Calculated properties

Within DFT-r2SCAN, MgRh₆Sb₄ (P6̄m2) is found to have a bare intraband plasma frequency ħω_p of 2.96 eV, an unscreened plasma energy (minimum over polarisation directions) of 2.80 eV, a lowest plasmon excitation energy of 19.35 eV, a solar absorptance αs (opaque) of 48 %, a VLT (10 nm film) of 25 % and a hyperbolic spectral bandwidth Δ(ħω) of 0.00 eV.

ScHfInAl (P4mm) was studied in DFT-r2SCAN, where its bare intraband plasma frequency ħω_p equals 4.10 eV, its unscreened plasma energy (minimum over polarisation directions) equals 2.87 eV, its lowest plasmon excitation energy equals 14.32 eV, its solar absorptance αs (opaque) equals 45 %, its VLT (10 nm film) equals 29 % and its hyperbolic spectral bandwidth Δ(ħω) equals 0.00 eV.

alpha-thorium disilicide was studied in DFT-r2SCAN, where its bare intraband plasma frequency ħω_p equals 5.85 eV, its unscreened plasma energy (minimum over polarisation directions) equals 5.50 eV, its lowest plasmon excitation energy equals 15.59 eV, its Q_LSP (−ε′/ε″) at 633 nm equals 0.82, its solar absorptance αs (opaque) equals 31 % and its VLT (10 nm film) equals 28 %.

Within DFT-r2SCAN, Zr₂Se₃ (P3̄1c) is found to have a bare intraband plasma frequency ħω_p of 2.62 eV, an unscreened plasma energy (minimum over polarisation directions) of 1.08 eV, a lowest plasmon excitation energy of 18.85 eV, a solar absorptance αs (opaque) of 61 %, a VLT (10 nm film) of 60 % and a hyperbolic spectral bandwidth Δ(ħω) of 0.19 eV.

AuAs4 (P21/c) was studied in DFT-r2SCAN, where its bare intraband plasma frequency ħω_p equals 3.02 eV, its unscreened plasma energy (minimum over polarisation directions) equals 2.59 eV, its lowest plasmon excitation energy equals 17.63 eV, its solar absorptance αs (opaque) equals 54 %, its VLT (10 nm film) equals 28 % and its hyperbolic spectral bandwidth Δ(ħω) equals 0.00 eV.

Nb5RhIr4 (P4/mmm) was studied in DFT-r2SCAN, where its bare intraband plasma frequency ħω_p equals 7.33 eV, its unscreened plasma energy (minimum over polarisation directions) equals 6.70 eV, its lowest plasmon excitation energy equals 13.20 eV, its solar absorptance αs (opaque) equals 36 %, its VLT (10 nm film) equals 13 % and its hyperbolic spectral bandwidth Δ(ħω) equals 0.00 eV.

ScZrRh (Cmcm) was studied in DFT-r2SCAN, where its bare intraband plasma frequency ħω_p equals 3.93 eV, its unscreened plasma energy (minimum over polarisation directions) equals 2.61 eV, its lowest plasmon excitation energy equals 13.82 eV, its Q_LSP (−ε′/ε″) at 633 nm equals 0.23, its solar absorptance αs (opaque) equals 40 % and its VLT (10 nm film) equals 25 %.

LaNiPN (P4/nmm) was studied in DFT-r2SCAN, where its bare intraband plasma frequency ħω_p equals 3.53 eV, its unscreened plasma energy (minimum over polarisation directions) equals 2.52 eV, its lowest plasmon excitation energy equals 15.28 eV, its solar absorptance αs (opaque) equals 61 %, its VLT (10 nm film) equals 52 % and its hyperbolic spectral bandwidth Δ(ħω) equals 0.20 eV.

LaCuAsO (P4/nmm) was studied in DFT-r2SCAN, where its bare intraband plasma frequency ħω_p equals 3.32 eV, its unscreened plasma energy (minimum over polarisation directions) equals 0.84 eV, its lowest plasmon excitation energy equals 1.47 eV, its transparency window width above the plasmon energy equals 0.56 eV, its solar absorptance αs (opaque) equals 62 % and its VLT (10 nm film) equals 60 %.

Within DFT-r2SCAN, Sc₂Mg₃Zn₃ (R3m) is found to have a bare intraband plasma frequency ħω_p of 4.59 eV, an unscreened plasma energy (minimum over polarisation directions) of 4.41 eV, a lowest plasmon excitation energy of 12.54 eV, a Q_LSP (−ε′/ε″) at 633 nm of 0.05, a solar absorptance αs (opaque) of 41 % and a VLT (10 nm film) of 28 %.

Within DFT-r2SCAN, MgAu₂Zn (P6₃/mmc) is found to have a bare intraband plasma frequency ħω_p of 7.12 eV, an unscreened plasma energy (minimum over polarisation directions) of 6.07 eV, a Q_LSP (−ε′/ε″) at 633 nm of 1.9, a solar absorptance αs (opaque) of 24 %, a VLT (10 nm film) of 38 % and a hyperbolic spectral bandwidth Δ(ħω) of 0.00 eV.

Within DFT-r2SCAN, MgHf₃Pd₁₂ (P4/mmm) is found to have a bare intraband plasma frequency ħω_p of 3.54 eV, an unscreened plasma energy (minimum over polarisation directions) of 2.86 eV, a lowest plasmon excitation energy of 9.52 eV, a solar absorptance αs (opaque) of 46 %, a VLT (10 nm film) of 10 % and a hyperbolic spectral bandwidth Δ(ħω) of 0.00 eV.